perovskite SrHfO3 with 1 Sc for Hf and 1 Nb for Hf in 8 formula units, lowest arrangement found, stress-free, space group P-1, pseudocubic axes a ≤ b ≤ c by PBEsol on r²SCAN+rVV10 geometries (remark: not checked against measurements) → average niobium Born charge along a 6.90 e, average Nb Born charge Z* parallel to b 7.03 e, mean Z*$_{cc}$(Nb) 7.16 e, average scandium Born charge along a 4.72 e, average Sc Born charge Z* parallel to b 4.47 e, mean Z*$_{cc}$(Sc) 4.54 e